First-principles data

crystal	symmetry	method	result
Tl2Np2O7	C2/m	r2SCAN+U	net magnetization 0.00 μ_B/atom
Mg4IrPdGe2	P-6m2	r2SCAN	plasma energy 4.64 eV; √⟨v_F²⟩ 9.35 ×10⁵ m/s; product of resistivity and mean free path 21.7 ×10⁻¹⁶ Ω m²; ħω_p,min 0.69 eV; ħω_p (max) 5.66 eV; product of bulk resistivity and mean free path (ρ0λ) along the optimal axis 14.6 ×10⁻¹⁶ Ω m²
triclinic Ni3Mn2Nb(PO4)6	No. 1	HSE06	computed minimum direct band gap 0.79 eV
orthorhombic Li2NiBr4	No. 65	r2SCAN+U	E_form -1.28 eV per atom
cubic SrCu4Bi	No. 216	r2SCAN	elastic modulus c11 99.6 GPa; elastic modulus c12 69.3 GPa; elastic modulus c44 24.0 GPa
YSc2MgO	P4/mmm	r2SCAN	ε2^inter(3 eV) 9.9; ε2^inter(5 eV) 5.9
Ca2InN	Cmcm	r2SCAN	plasma energy 2.77 eV; √⟨v_F²⟩ 4.63 ×10⁵ m/s; product of resistivity and mean free path 33.3 ×10⁻¹⁶ Ω m²; ħω_p,min 0.54 eV; ħω_p (max) 3.89 eV; product of bulk resistivity and mean free path (ρ0λ) along the optimal axis 17.2 ×10⁻¹⁶ Ω m²
orthorhombic RbFeCl3·2H2O	No. 54	r2SCAN+U shifted to the HSE06 gap	static refractive index n(0) 1.66; high-frequency dielectric constant 2.74; index of refraction n for 589 nm light 1.68; optical anisotropy Δn in the long-wavelength limit 0.063; birefringence (λ = 589 nm) 0.067; Abbe number 45